crystal; space group; system; theory; remark; result
Ag1 Cu1 Hf1 Pt1; I-4m2, no. 119; constrained to the HfPtPdCu lattice; r2SCAN; -; "density of electronic states g(E) within roughly 0.2 eV on either side of the Fermi level 0.423 states/eV per atom; average electron speed at the Fermi level 3.489 10⁵ m/s; direction-averaged Drude plasma frequency 3.434 eV; intraband plasma energy for polarisation parallel to the basal plane 3.841 eV; free-carrier plasma energy in the c direction 2.422 eV; product of resistivity and electron mean free path, averaged over directions 19.85 10⁻¹⁶ Ω m²"
Sc2PdAg; P4/mmm; -; WC; -; "density of electronic states g(E) within roughly 0.2 eV on either side of the Fermi level 0.855 states/eV per atom; average electron speed at the Fermi level 4.477 10⁵ m/s"
Ca2 Cu2 Ge1 Si1; P-6m2, no. 187; -; r2SCAN; doubtful: it relaxed to a cell whose proportions differ from the given one's by over 8%; density of electronic states g(E) within roughly 0.2 eV on either side of the Fermi level 0.718 states/eV per atom
germanium telluride; Cmcm, no. 63; -; SCAN+rVV10; -; "density of electronic states g(E) within roughly 0.2 eV on either side of the Fermi level 0.192 states/eV per atom; average electron speed at the Fermi level 5.679 10⁵ m/s"
C2 Ta1 V3 Zn2; P3m1, no. 156; -; HSE06; -; density of electronic states g(E) within roughly 0.2 eV on either side of the Fermi level 0.196 states/eV per atom
LiHf2Ti; P4/mmm; -; PBEsol; -; "density of electronic states g(E) within roughly 0.2 eV on either side of the Fermi level 0.970 states/eV per atom; average electron speed at the Fermi level 2.631 10⁵ m/s; VRH shear modulus G 36.61 GPa; modulus of elasticity (Hill average) 90.63 GPa; second-order elastic constant C11 147.9 GPa; second-order elastic constant C12 16.32 GPa"
Ir2 Ni1 Sc3; Cmmm, no. 65; -; r2SCAN+rVV10; -; density of electronic states g(E) within roughly 0.2 eV on either side of the Fermi level 0.456 states/eV per atom
Ir1 Mo1; P4/mmm, no. 123; -; AM05; -; "density of electronic states g(E) within roughly 0.2 eV on either side of the Fermi level 0.516 states/eV per atom; average electron speed at the Fermi level 7.320 10⁵ m/s"
C1 Si5; P3m1, no. 156; at 6 GPa; LDA; -; density of electronic states g(E) within roughly 0.2 eV on either side of the Fermi level 0.167 states/eV per atom
Al1 Mn2 Mo1; Fm-3m, no. 225; -4.5% (001) biaxial strain; rVV10; -; "density of electronic states g(E) within roughly 0.2 eV on either side of the Fermi level 0.829 states/eV per atom; average electron speed at the Fermi level 2.291 10⁵ m/s; spin polarization around the Fermi energy -65.44 %; largest local spin magnetic moment μ_spin 0.621 μB; E_strain 59.66 meV/atom; average in-plane stress (σxx + σyy)/2 (tensile > 0) -16.22 GPa"
Cu3Cd; Pm-3m; -; r2SCAN; -; "density of electronic states g(E) within roughly 0.2 eV on either side of the Fermi level 0.274 states/eV per atom; direction-averaged Drude plasma frequency 9.283 eV; product of resistivity and electron mean free path, averaged over directions 7.241 10⁻¹⁶ Ω m²"
LaAuSn; P63/mmc; -; r2SCAN+rVV10; -; density of electronic states g(E) within roughly 0.2 eV on either side of the Fermi level 0.423 states/eV per atom
Ag1 Pt2 Ti1; I4/mmm, no. 139; -; r2SCAN; -; "density of electronic states g(E) within roughly 0.2 eV on either side of the Fermi level 0.431 states/eV per atom; average electron speed at the Fermi level 4.924 10⁵ m/s; direction-averaged Drude plasma frequency 4.561 eV; intraband plasma energy for polarisation parallel to the basal plane 3.953 eV; free-carrier plasma energy in the c direction 5.583 eV; product of resistivity and electron mean free path, averaged over directions 13.28 10⁻¹⁶ Ω m²"
pentacopper silicide; P-62m, no. 189; -3% uniaxial deformation along [11-20], cell otherwise fixed; r2SCAN; -; "density of electronic states g(E) within roughly 0.2 eV on either side of the Fermi level 0.281 states/eV per atom; E_strain 8.076 meV/atom; longitudinal stress in uniaxial tension (+) or compression (−) -7.570 GPa"
Rh5 W3; Amm2, no. 38; -; WC; doubtful: the average over energy may be far from the value at the Fermi level itself, and can even change the other way; density of electronic states g(E) within roughly 0.2 eV on either side of the Fermi level 0.819 states/eV per atom
Al2 Cu1 Ti1; P4/mmm, no. 123; -; PBEsol; -; "density of electronic states g(E) within roughly 0.2 eV on either side of the Fermi level 0.458 states/eV per atom; average electron speed at the Fermi level 4.598 10⁵ m/s; VRH shear modulus G 80.43 GPa; modulus of elasticity (Hill average) 198.8 GPa; second-order elastic constant C11 212.7 GPa; second-order elastic constant C12 77.68 GPa"
Co1 Ge1 Ni1 Zn1; I-4m2, no. 119; -; HSE12s; -; "density of electronic states g(E) within roughly 0.2 eV on either side of the Fermi level 0.238 states/eV per atom; average electron speed at the Fermi level 8.642 10⁵ m/s"
Hf2 S1 Se2 Te1; P3m1, no. 156; -; LAK; -; density of electronic states g(E) within roughly 0.2 eV on either side of the Fermi level 0.165 states/eV per atom
Al3 Si1; Pm-3m, no. 221; constrained to the Al3Ge lattice; PBEsol; doubtful; "density of electronic states g(E) within roughly 0.2 eV on either side of the Fermi level 0.456 states/eV per atom; average electron speed at the Fermi level 9.861 10⁵ m/s"
Cd6 Ga2 N1; Fm-3m, no. 225; -; r2SCAN-L; -; density of electronic states g(E) within roughly 0.2 eV on either side of the Fermi level 0.369 states/eV per atom
Lu1 Ni2 Si2; I4/mmm, no. 139; -; HSE03+SOC; -; density of electronic states g(E) within roughly 0.2 eV on either side of the Fermi level 0.435 states/eV per atom
Cu4 P1 Si1; R-3m, no. 166; -; r2SCAN+SOC; -; density of electronic states g(E) within roughly 0.2 eV on either side of the Fermi level 0.369 states/eV per atom
Mg1 Pd1 Pt1 Sn1; F-43m, no. 216; constrained to the MgPtPdAl lattice; SCAN+rVV10; -; "density of electronic states g(E) within roughly 0.2 eV on either side of the Fermi level 0.299 states/eV per atom; average electron speed at the Fermi level 10.67 10⁵ m/s"
Au1 Pt5; P4/mmm, no. 123; at 5 GPa; PBEsol; -; density of electronic states g(E) within roughly 0.2 eV on either side of the Fermi level 1.455 states/eV per atom
Pd1 Sb2 Sn1; Cmmm, no. 65; -; HSE06; -; "density of electronic states g(E) within roughly 0.2 eV on either side of the Fermi level 0.399 states/eV per atom; average electron speed at the Fermi level 8.219 10⁵ m/s; VRH shear modulus G 17.80 GPa; modulus of elasticity (Hill average) 49.26 GPa; νH 0.384; aggregate compressional wave velocity VP 3.440 km s⁻¹"
Bi1 In1 Ti6; Pm-3, no. 200; -; LDA; -; density of electronic states g(E) within roughly 0.2 eV on either side of the Fermi level 1.582 states/eV per atom
Au1 N1 Ti3; Pm-3m, no. 221; +3% (001) biaxial strain; LDA; -; "density of electronic states g(E) within roughly 0.2 eV on either side of the Fermi level 1.075 states/eV per atom; largest local spin magnetic moment μ_spin 0.001 μB"
Al1 Ba1 Mg1 Sn2; I-4m2, no. 119; applied [001]–[100] shear of +0.75%; LDA; -; density of electronic states g(E) within roughly 0.2 eV on either side of the Fermi level 0.410 states/eV per atom
Tl2Au2Se3S; Amm2; -1.2% uniaxial strain along [010]; revTPSS; -; density of electronic states g(E) within roughly 0.2 eV on either side of the Fermi level 0.069 states/eV per atom
Zn2In; Cmcm; -; HSE12; -; density of electronic states g(E) within roughly 0.2 eV on either side of the Fermi level 0.265 states/eV per atom
Ge1 Ni2 P1 Y1; I4mm, no. 107; -; r2SCAN; -; density of electronic states g(E) within roughly 0.2 eV on either side of the Fermi level 0.430 states/eV per atom
orthorhombic ruthenium diboride; -; applied [001]–[100] shear of +2.25%; LDA; -; "density of electronic states g(E) within roughly 0.2 eV on either side of the Fermi level 0.213 states/eV per atom; E_strain 1.334 meV/atom; shear stress σs 2.117 GPa"